Computed values

Q: What does r²SCAN give for H_i in amorphous InGaZnO₄ with a low mass density of 5.24 g/cm³ (charge -1, H coordinated by Ga at 1.62 Å and Zn at 1.77 Å, nearest-neighbour O of H at 2.50 Å) (remark: a learned potential made the glass; this method's wavenumbers just missed their lab check)?
A: The highest harmonic wavenumber of H is 1730 cm-1 and the Bader charge of H is -0.44 e.